r2SCAN+rVV10 predicts that bare Ir(111) following hydrogen adsorption, 1.3 × 10¹⁴ cm⁻² H added (surface unit cell of 0.76 nm²) (remark: from a provisional projection) has an initial-state average ICOHP of the back bonds to Ir left unbroken, for surface Ir that gains 1 added H neighbours of -1.53 eV and a post-modification mean ICOHP of surviving Ir-Ir back bonds at surface Ir bonded to 1 added H of -1.41 eV.